With MACE-MPA-0 (machine-learned potential), we obtain for Ba1 Cu2 P2 (#139) a shear modulus (VRH average) of 27.81 GPa, an isotropic Young's modulus in the Voigt–Reuss–Hill (VRH) scheme of 71.86 GPa, a c11 of 134.5 GPa, a c12 of 8.21 GPa, a c13 of 44.94 GPa and a c33 of 64.76 GPa. With MACE-MPA-0 (machine-learned potential), we obtain for CoNi7 (Cmmm) a shear modulus (VRH average) of 101.5 GPa, an isotropic Young's modulus in the Voigt–Reuss–Hill (VRH) scheme of 263.7 GPa, a maximum phonon frequency at Γ (simulation cell) of 283.4 cm-1, a Voigt-Reuss-Hill Poisson ratio ν_VRH of 0.298, a v_L (polycrystal) of 6.296 km s⁻¹ and a polycrystalline transverse sound velocity of 3.375 km s⁻¹. With DFT-r2SCAN, we obtain for KSrMg4 (F-43m) a shear modulus (VRH average) of 13.41 GPa, an isotropic Young's modulus in the Voigt–Reuss–Hill (VRH) scheme of 33.59 GPa, a c11 of 37.52 GPa, a c12 of 15.14 GPa, a c44 of 15.13 GPa and a Voigt-Reuss-Hill Poisson ratio ν_VRH of 0.252. With MACE-MPA-0 (machine-learned potential), we obtain for C1 Hf3 Ta1 (#221) a shear modulus (VRH average) of 49.34 GPa, an isotropic Young's modulus in the Voigt–Reuss–Hill (VRH) scheme of 133.6 GPa, a c11 of 229.0 GPa, a c12 of 114.1 GPa, a c44 of 44.57 GPa and a Voigt-Reuss-Hill Poisson ratio ν_VRH of 0.354. Calculations on Cu1 Pd2 Sc1 (#123) with PET-OMAD-S (machine-learned potential) yield a shear modulus (VRH average) of 65.48 GPa, an isotropic Young's modulus in the Voigt–Reuss–Hill (VRH) scheme of 170.5 GPa, a c11 of 210.5 GPa, a c12 of 110.0 GPa, a c13 of 111.3 GPa and a c33 of 203.2 GPa. Calculations on ordered Mg₀.₅Cd₀.₂₅Zn₀.₂₅Se₀.₂₅S₀.₇₅ (#8) with DFT-PBEsol yield a shear modulus (VRH average) of 19.23 GPa, an isotropic Young's modulus in the Voigt–Reuss–Hill (VRH) scheme of 52.05 GPa, a maximum phonon frequency at Γ (simulation cell) of 353.5 cm-1, an alloy formation enthalpy from the Cm parent compounds Mg₂CdZnSe₄ and Mg₂CdZnS₄ of 2.686 meV per atom, a Voigt-Reuss-Hill Poisson ratio ν_VRH of 0.353 and a v_L (polycrystal) of 4.840 km s⁻¹. Calculations on Al1 Cl6 La1 (#225) with PET-MAD-S 1.6 (machine-learned potential) yield a shear modulus (VRH average) of 14.31 GPa, an isotropic Young's modulus in the Voigt–Reuss–Hill (VRH) scheme of 38.64 GPa, a c11 of 95.84 GPa, a c12 of 16.51 GPa, a c44 of 6.04 GPa and a Voigt-Reuss-Hill Poisson ratio ν_VRH of 0.350. With PET-MAD-S 1.6 (machine-learned potential), we obtain for V4ZnCuC2 (P-6m2) a shear modulus (VRH average) of 88.64 GPa, an isotropic Young's modulus in the Voigt–Reuss–Hill (VRH) scheme of 223.8 GPa, a c11 of 304.1 GPa, a c12 of 87.37 GPa, a c13 of 89.42 GPa and a c33 of 275.3 GPa. With PBE0, we obtain for Be1 K2 P2 Rb2 (#166) a shear modulus (VRH average) of 6.73 GPa, an isotropic Young's modulus in the Voigt–Reuss–Hill (VRH) scheme of 17.92 GPa, a c11 of 31.18 GPa, a c12 of 11.23 GPa, a c13 of 8.21 GPa and a c33 of 42.15 GPa. With DFT-PBEsol, we obtain for Ca2 Cd1 Se3 (#71) a shear modulus (VRH average) of 12.06 GPa, an isotropic Young's modulus in the Voigt–Reuss–Hill (VRH) scheme of 33.33 GPa, a Voigt-Reuss-Hill Poisson ratio ν_VRH of 0.381, a v_L (polycrystal) of 3.702 km s⁻¹ and a polycrystalline transverse sound velocity of 1.621 km s⁻¹. Calculations on Os3 P2 Ti2 (#160) with DFT-PBEsol yield a shear modulus (VRH average) of 70.25 GPa, an isotropic Young's modulus in the Voigt–Reuss–Hill (VRH) scheme of 192.4 GPa, a c11 of 362.6 GPa, a c12 of 198.6 GPa, a c13 of 199.1 GPa and a c33 of 297.6 GPa. With PET-MAD-S 1.6 (machine-learned potential), we obtain for TiTa2Si6 (C222) a shear modulus (VRH average) of 133.5 GPa, an isotropic Young's modulus in the Voigt–Reuss–Hill (VRH) scheme of 310.9 GPa, a Voigt-Reuss-Hill Poisson ratio ν_VRH of 0.165, a v_L (polycrystal) of 6.629 km s⁻¹, a polycrystalline transverse sound velocity of 4.200 km s⁻¹ and a θ_D^el of 569.3 K.